Calculated properties

| Formula | Symmetry | System | Functional | Remark | Result |
|---|---|---|---|---|---|
| Ba2AgAs | R-3m | - | vdW-DF3-opt1 | - | directional harmonic mean hole mass ⟨1/mh*⟩⁻¹ 1.369 m_e |
| hexagonal NaLuO2 | #194 | +2% uniaxial strain along [1-100] | PBEsol+D3(BJ) | - | average high-frequency dielectric constant 3.731; long-wavelength refractive index n∞ averaged over polarisation directions 1.931 |
| tetragonal Lu3ScZn2In2 | #107 | - | DFT-HSE06 | - | mean atomic volume 22.6 A^3/atom |
| trigonal KLiCdO2 | #156 | - | DFT-PBEsol | - | bulk elastic modulus 63 GPa |
| Zr3Co4Ge4 | Immm | -1.6% biaxial strain in the (001) plane | DFT-HSE06 | - | calculated bandgap energy 0.00 eV |
| tetragonal ScLa2 | #139 | - | DFT (LDA) | - | E_f 0.07 eV/atom |
| tetragonal BaCuSn3 | #107 | - | rev-vdW-DF2 | - | mean atomic volume 28.1 A^3/atom |
| orthorhombic PdAu3 | #25 | - | DFT-r2SCAN | - | electron-phonon mass enhancement parameter λ 0.142; electron MFP at 300 K 33.16 nm |
| Zn5S2Se2Te | Imm2 | - | Stillinger-Weber (force field) | without LO-TO splitting | highest-frequency Γ mode without LO–TO splitting 433 cm-1 |
| rhombohedral Mg2Pt3As | #166 | - | DFT-HSE06 | - | calculated bandgap energy 0.00 eV |
| tetragonal Zr8AlIn | #83 | - | DFT-HSE06 | - | E_f -0.18 eV/atom |
| orthorhombic La4Zn4AsP3 | #44 | - | DFT-PBEsol | - | E_f -0.92 eV/atom |